DFT results

Task: estimate the HSE06 on r2SCAN geometries result for an O atom (bonded to 3 In and 1 Zn; 3.47 Å from the defect) at an O vacancy (charge 0; the missing O was bonded to 2 In and 2 Zn; nearest metals In at 1.7 Å, Zn at 1.8 Å, In at 2.4 Å, Ga at 3.0 Å and Zn at 3.5 Å) in InGaZnO₄ in the amorphous state (remark: such values missed their lab check; a learned potential made the glass; includes a lasting rearrangement of the glass).
Answer: ¹⁷O QCC (C_Q) 1.63 MHz